We ran r2SCAN on Y3Ag3Al7Ge in Cm (near pair) and found that its minimum Ge–Ge separation is 2.786 Å.
We ran HSE06 on K6Pt3Ge2C16N18 in C2/m (pair arrangement: intermediate) and found that its minimum Ge–Ge separation is 2.420 Å.
We ran r2SCAN on Au16Al7Ge in Fmmm (close pair) (remark: doubtful: the cells may differ in a second way, such as a distortion that only some of them made, so their differences needn't come from the stated change) and found that its minimum Ge–Ge separation is 3.243 Å.
We ran r2SCAN on In6Al5GeP10Sb2 in Cm (near pair) and found that its minimum Ge–Ge separation is 3.862 Å.